At the r2SCAN+rVV10 level, triclinic C₁₄H₂₀O₃ (P1̄) shows a nearest-neighbour bond length d(C–H) of 1.08 Å, a nearest-neighbour bond length d(C–O) of 1.21 Å and a nearest-neighbour C–C distance of 1.33 Å. According to r2SCAN+rVV10, tetragonal CdI₆In₄ (P4/mnc) has a per-atom electron population of the occupied Cd(4d) states of 10, a DOS-weighted average of E − E_VBM over occupied Cd 4d states of -8.47 eV, a per-atom electron population of the occupied In(5s) states of 1.9, a DOS-weighted average of E − E_VBM over occupied In 5s states of -2.97 eV, a per-atom electron population of the occupied In(5p) states of 1.1 and a per-atom electron population of the occupied I(5p) states of 5.3. At the r²SCAN level, Ba2Sr9Ca (P4/mmm) shows a mean atomic volume of 57.9 Å³ per atom. According to r²SCAN, monoclinic NaCaAlF₆·H₂O (C2/c) has an energy separation ΔE to the next valence band of 0.00 eV. At the r2SCAN+rVV10 level, tetragonal Cu₂GaInTe₄ (I4̄2m) shows a DOS-weighted average of E − E_VBM over occupied Ga 4s states of -7.50 eV, a per-atom electron population of the occupied Ga(4p) states of 1.9, a per-atom electron population of the occupied Te(5s) states of 1.7, a DOS-weighted average of E − E_VBM over occupied Te 5s states of -11.84 eV, a per-atom electron population of the occupied Te(5p) states of 4.4 and a DOS-weighted average of E − E_VBM over occupied Te 5p states of -3.36 eV. At the r2SCAN+rVV10 level, hexagonal barium dichloride (P6̄2m) shows an elastic constant C11 of 63.4 GPa, an elastic constant C12 of 31.8 GPa, an elastic constant C13 of 27.7 GPa, an elastic constant C33 of 56.4 GPa and an elastic constant C44 of 19.5 GPa. At the r²SCAN level, orthorhombic AlAu₂Zn₃ (Cmcm) shows a density of states at the Fermi level of 0.22 per eV per atom. According to r²SCAN, Sr5Al2Si2N8 (Pbcn) has a Bader volume averaged over Sr sites of 16.8 Å³, a Bader volume averaged over Al sites of 4.2 Å³, a Bader volume averaged over Si sites of 3.5 Å³ and a Bader volume averaged over N sites of 18.1 Å³.